BaDy2NiO5 (Immm), element: O, face: (0 1 0) by r²SCAN+U => surface V_O formation energy 5.41 eV
scheelite-type SrMoO4 (I41/a) by r²SCAN => surface V_O formation energy 5.11 eV
β′-MoO₃ (P2₁/c) by r²SCAN+U => surface V_O formation energy 2.75 eV
columbite-type MgNb₂O₆ by r²SCAN => surface V_O formation energy 5.38 eV